First-principles data

Compound & Symmetry & System & Method & Remark & Result \\
\hline
Mn4Co3Ni & P4/mmm & (110) surface, 10.0 Å film & r2SCAN+rVV10 & doubtful: it includes the strain energy of another functional's geometry & E$_{surf}$ 2.69 J/m^2 \\
TiS$_2$I$_2$ & No. 12 & free-standing 2D crystal, 2 layers & r2SCAN+SOC & - & CBM depth below vacuum 5.05 eV \\
Ta$_2$Nb$_{10}$Sn$_3$As & No. 47 & Mg at the Sn position (next to 10 Nb and 2 Ta), 1 in 6 & DFT (PBEsol) & - & D(E) averaged from about 0.4 eV below to about 0.4 eV above E$_F$ 1.034 states/eV per atom \\
ordered Co$_2$FeSi$_{0.25}$Ge$_{0.75}$ & No. 221 & - & DFT (PBEsol) & - & average volume per atom 11.1 Å³ per atom \\
LaPt3Al2 & Cmcm & (110) surface, 19.0 Å film & rev-vdW-DF2 & - & work function Φ 3.86 eV \\
Ta$_2$Ni$_3$PdAu$_2$ & No. 21 & - & SevenNet-0 (machine-learned potential) & - & average volume per atom 14.6 Å³ per atom \\
LN-type zinc metatitanate & - & As at the O position, 1 in 24 & PBEsol+U & - & total magnetic moment per cell 1 μ_B; maximum atom-resolved spin moment 0.321 μ_B \\
Rb2LiRhBr6 & P-3m1 & (11-20) surface, 14.5 Å film & MS1 & - & CBM depth below vacuum 3.98 eV \\
Cs3PS3 & R3m & neutral Cs vacancy, 28-atom cell, from the pure elements & DFT-LDA & doubtful: it includes the strain energy of another functional's geometry & ΔE$_f$ 2.48 eV \\
(0001)-oriented Sc$_4$Rh$_2$Ga surface & No. 166 & 21.8 Å film & vdW-DF3-opt1 & doubtful: it includes the strain energy of another functional's geometry & E$_{surf}$ 1.22 J/m^2 \\
(100)-oriented La$_3$Cu surface & No. 44 & 3.6 Å film & r2SCAN meta-GGA & - & E$_{surf}$ 0.93 J/m^2 \\
AgBiSTe & P4/nmm & - & r2SCAN meta-GGA & - & average volume per atom 25.9 Å³ per atom \\
TiAl2 & Cmmm & Li substituting for Al (site 1 of 3), 1 in 24 & r2SCAN meta-GGA & - & unit-cell edge length a 3.919 Å; unit-cell parameter b 12.08 Å; c-axis length 3.983 Å; doped-site bond distance d$_{avg}$, averaged over the 12 nearest neighbours 2.798 Å; change in average atomic volume -0.031 % \\
(10$\bar{1}$0)-oriented HfAu$_2$Al surface & No. 194 & 11.4 Å film & r2SCAN meta-GGA & - & mean NN distance 2.668 Å; slab thickness between the outermost nuclei 9.938 Å; smallest interatomic separation 2.544 Å \\
AgCd$_3$PS$_6$ & No. 9 & neutral Li interstitial, 44-atom cell & r2SCAN meta-GGA & - & maximum host-atom displacement 0.355 Å \\
V$_3$S$_2$ & No. 139 & free-standing 2D crystal, 3 layers & HSE06+D3(BJ) & - & D(E) averaged from about 0.2 eV below to about 0.2 eV above E$_F$ 0.523 states/eV per atom \\
TaNbCSe$_2$ & No. 8 & - & PET-OMat-S (machine-learned potential) & doubtful: it includes the strain energy of another functional's geometry & ΔH$_f$ -0.79 eV atom⁻¹ \\
NaFeO6I & P312 & - & HISS & - & orientationally averaged effective hole mass (harmonic average) 2.097 m0; maximum atom-resolved spin moment 1.918 μ_B \\
Sc$_2$CrIr$_5$B$_2$ & No. 127 & O at the B position, 1 in 8 & DFT (PBEsol) & - & substitution energy 1.60 eV \\
Hg$_3$SSe$_2$ & No. 36 & - & DFT (PBEsol) & - & compression modulus 54 GPa \\
(010)-oriented RbVCl$_6$ surface & No. 12 & 17.2 Å film & HSE06 hybrid DFT & - & ionization potential 8.10 eV \\
Mn$_2$AuC & No. 166 & - & DFT (PBEsol) & - & total magnetic moment per atom 1.16 μB/atom \\
(001)-oriented NbNi$_2$ surface & No. 63 & 11.0 Å film & HSE06 hybrid DFT & doubtful: it includes the strain energy of another functional's geometry & E$_{surf}$ 2.12 J/m^2 \\
A15 Ti$_3$Ir & - & Nb at the Ti position, 1 in 24 & r2SCAN meta-GGA & - & substitution energy 0.00 eV \\